When a surface Co atom (bonded to 7 Si, and to S of the adsorbate; 0.7 Å below the adsorbate-free surface's top heavy atom) beside reacted COS (split into CO (on Co) and S (on Co and Si)) on bare CoSi2(111), ending in a Si-Co-Si trilayer (coverage 0.91 per nm²) is calculated with r2SCAN ΔSCF on r2SCAN+rVV10 geometries (remark: its lab check passed, but had no case like this; its calibration, in a metal, may not carry over; other products may be lower), the Co 2p3/2 XPS peak position on a Fermi-referenced binding-energy scale calibrated with one measured line is 778.30 eV.
We ran r2SCAN ΔSCF on r2SCAN+rVV10 geometries on a surface Co atom (bonded to 9 Co, and to I of the adsorbate; level with the adsorbate-free surface's top heavy atom; one of 6 alike) beside reacted SiH2I2 (split into SiH (on Co), H (on Co) and 2 × I (on Co)) on bare Co(0001) (coverage 1.19 per nm²) (remark: its lab check passed, but had no case like this; its calibration, in a metal, may not carry over; other products may be lower; about the mean of a spin-split line) and found that its Co 2p3/2 XPS peak position on a Fermi-referenced binding-energy scale calibrated with one measured line is 778.29 eV.